Pd₂Ga₃ [P6₃/mmc]
functional: PET-OMat-S (machine-learned potential)
elastic constant C11: 84.83 GPa
elastic constant C12: 88.61 GPa
elastic constant C13: 70.67 GPa
elastic constant C33: 142.7 GPa
elastic constant C44: 52.02 GPa

YBiO₄ [I4₁/amd]
functional: DFT (PBEsol)
remark: doubtful: the cell is unstable against strain in DFT
elastic constant C11: 187.4 GPa
elastic constant C12: 50.00 GPa
elastic constant C13: 87.88 GPa
elastic constant C33: 276.0 GPa
elastic constant C44: 45.09 GPa

In₃GaNAs₃ [R3m]
functional: MACE-MPA-0 (machine-learned potential)
elastic constant C11: 46.67 GPa
elastic constant C12: 82.66 GPa
elastic constant C13: 38.79 GPa
elastic constant C33: 117.4 GPa
elastic constant C44: 15.85 GPa

Hf3TaTi4 [P4/mmm]
functional: MACE-MPA-0 (machine-learned potential)
elastic constant C11: 94.98 GPa
elastic constant C12: 107.2 GPa
elastic constant C13: 87.77 GPa
elastic constant C33: 109.8 GPa
elastic constant C44: 49.43 GPa

MnFe4Co2Pd [I4/mmm]
functional: DFT (PBEsol)
elastic constant C11: 246.2 GPa
elastic constant C12: 182.2 GPa
elastic constant C13: 171.1 GPa
elastic constant C33: 263.8 GPa
elastic constant C44: 129.1 GPa
Poisson's ratio (Hill average): 0.327

V₂Nb₂Ge₃ [R3̄m]
functional: MACE-MPA-0 (machine-learned potential)
elastic constant C11: 72.21 GPa
elastic constant C12: 186.0 GPa
elastic constant C13: 86.98 GPa
elastic constant C33: 137.2 GPa
elastic constant C44: 8.97 GPa

SiCl₄ [I4̄3m]
functional: r2SCAN+D3(BJ)
elastic constant C11: 3.72 GPa
elastic constant C12: 4.91 GPa
elastic constant C44: 5.14 GPa

CaLiSb₂ [I4/mmm]
functional: PET-OMAD-S (machine-learned potential)
remark: doubtful: it relaxed to a cell whose proportions differ from the given one's by over 8%
elastic constant C11: 39.86 GPa
elastic constant C12: 68.71 GPa
elastic constant C13: 29.03 GPa
elastic constant C33: 26.05 GPa
elastic constant C44: 20.14 GPa

NiAgAl₂ [Fm3̄m]
functional: EAM (force field)
elastic constant C11: 32.23 GPa
elastic constant C12: 80.49 GPa
elastic constant C44: 25.44 GPa

scheelite LuNbO4 [I41/a]
functional: DFT (PBEsol)
remark: doubtful: the cell is unstable against strain in DFT
elastic constant C11: 281.9 GPa
elastic constant C12: 131.0 GPa
elastic constant C13: 73.01 GPa
elastic constant C33: 229.4 GPa
elastic constant C44: 32.93 GPa

BaCdPCl [R3m], in the BaSrPCl lattice
functional: DFT (PBEsol)
elastic constant C11: 61.65 GPa
elastic constant C12: 12.29 GPa
elastic constant C13: 0.15 GPa
elastic constant C33: 1.17 GPa
elastic constant C44: 0.19 GPa

Y2PdMn3In4 [P-4m2]
functional: r2SCAN meta-GGA
remark: doubtful: the cell is unstable against strain in DFT
elastic constant C11: 73.40 GPa
elastic constant C12: 69.26 GPa
elastic constant C13: 69.49 GPa
elastic constant C33: 100.0 GPa
elastic constant C44: -36.42 GPa

AgCuBr₆ [P312]
functional: PET-MAD-S 1.6 (machine-learned potential)
elastic constant C11: 26.59 GPa
elastic constant C12: 36.37 GPa
elastic constant C13: 25.05 GPa
elastic constant C33: 46.27 GPa
elastic constant C44: -3.49 GPa

TaPd₂In [P4/mmm]
functional: r2SCAN meta-GGA
remark: doubtful: the cell is unstable against strain in DFT
elastic constant C11: 146.2 GPa
elastic constant C12: 162.4 GPa
elastic constant C13: 131.8 GPa
elastic constant C33: 175.3 GPa
elastic constant C44: 41.72 GPa

ScAl₆GaP₈ [P3m1]
functional: PET-MAD-S 1.6 (machine-learned potential)
remark: doubtful: the cell is unstable against strain in DFT
elastic constant C11: 138.1 GPa
elastic constant C12: 52.56 GPa
elastic constant C13: 40.95 GPa
elastic constant C33: 166.6 GPa
elastic constant C44: -72.43 GPa

Pb4HgSe5 [R-3m]
functional: PET-MAD-S 1.6 (machine-learned potential)
elastic constant C11: 37.27 GPa
elastic constant C12: 73.24 GPa
elastic constant C13: 39.76 GPa
elastic constant C33: 70.10 GPa
elastic constant C44: -23.73 GPa

CsSe₃Cl [R3m]
functional: MACE-MPA-0 (machine-learned potential)
remark: doubtful: it relaxed to a cell whose proportions differ from the given one's by over 8%
elastic constant C11: 9.62 GPa
elastic constant C12: 22.27 GPa
elastic constant C13: 0.49 GPa
elastic constant C33: 8.39 GPa
elastic constant C44: 1.54 GPa

Na₂AlBSe₄ [I4̄]
functional: SevenNet-l3i5 (machine-learned potential)
elastic constant C11: 68.92 GPa
elastic constant C12: 26.69 GPa
elastic constant C13: 30.46 GPa
elastic constant C33: 33.56 GPa
elastic constant C44: 18.24 GPa

Ni₇Ga [I4/mmm], in the Fe₇Ga lattice
functional: r2SCAN meta-GGA
remark: doubtful
elastic constant C11: 234.6 GPa
elastic constant C12: 3.38 GPa
elastic constant C13: 139.9 GPa
elastic constant C33: 102.1 GPa
elastic constant C44: 105.9 GPa

NaCl3 [R-3m]
functional: vdW-DF-cx
elastic constant C11: 15.46 GPa
elastic constant C12: 12.06 GPa
elastic constant C13: 16.22 GPa
elastic constant C33: 59.72 GPa
elastic constant C44: -0.09 GPa

RuCo₂NiGe₂ [P3m1]
functional: PET-OMat-S (machine-learned potential)
elastic constant C11: 269.3 GPa
elastic constant C12: 208.3 GPa
elastic constant C13: 115.6 GPa
elastic constant C33: 335.4 GPa
elastic constant C44: 35.54 GPa

HfMnRhFe [F4̄3m]
functional: r2SCAN meta-GGA
remark: doubtful: the cell is unstable against strain in DFT
elastic constant C11: 87.47 GPa
elastic constant C12: 137.2 GPa
elastic constant C44: 6.44 GPa

FeNb₂Ga₂ [P4/mbm]
functional: PET-OMat-S (machine-learned potential)
elastic constant C11: 106.7 GPa
elastic constant C12: 173.0 GPa
elastic constant C13: 144.4 GPa
elastic constant C33: 233.4 GPa
elastic constant C44: 125.9 GPa

Hf₂Pt₆B [Fm3̄m]
functional: SevenNet-l3i5 (machine-learned potential)
elastic constant C11: 271.6 GPa
elastic constant C12: 196.6 GPa
elastic constant C44: -35.30 GPa